First-principles data

formula  symmetry  system  functional  remark  result
zirconium orthosilicate  -  thin film exposing the (001) face, about 13 Å thick, with Se for the outermost O  r²SCAN+D3(BJ)-ATM  -  electron affinity 4.29 eV
GeBiInTe4  -  sheet, under +1% of biaxial strain in its plane  GGA-PBE  doubtful  ionization potential 5.02 eV
monoclinic calcium bromide chloride(110)  P2/m  14.2 Å film  GGA-PBEsol  -  electron affinity 2.42 eV
NaYS2  R-3m  (11-20) surface, 6.0 Å film  BLYP  -  ionization potential 4.02 eV
SrAu2  P6/mmm  (11-20) surface, 4.8 Å film  WC  doubtful: it includes the strain energy of another functional's geometry  surface energy 1.09 J/m2
monoclinic Al3 In1 O8 Zn2  Cm  point defect Au_Zn (site 2 of 2), 1 in 4  r²SCAN+D3(BJ)-ATM  -  theoretical widest gap near the Fermi level 1.440 eV; theoretical gap between filled and empty levels 0.542 eV
hexagonal ordered W0.25Mo0.75Se2  P-6m2  neutral point defect V_Se (site 4 of 4), 48-atom cell, from the pure elements  r²SCAN+D3(BJ)-ATM  -  formation energy 3.23 eV
rhombohedral Ga1 In1 S1 Se1  R3m  nanosheet, 3 layers  PBE+D3  doubtful  electron affinity 4.05 eV
Sc2Al3InN6  P1  -  GGA-PBE  -  volume 12.7 Å³/atom
Be1 C4 S4 Si4 Zn3  -  nanosheet  PET-OMat-S (machine-learned potential)  doubtful: the cell and its end members may not have kept one structure  energy of mixing from BeSiCS and ZnSiCS as such sheets -9.851 meV/atom
NaHFCl  R3m  (11-20) surface, 10.2 Å film  PBE0@PBE  -  electron affinity 1.50 eV
NaBi  -  (110) film, about 14 Å thick ({100} on the underlying cubic axes)  LDA  -  work function 3.35 eV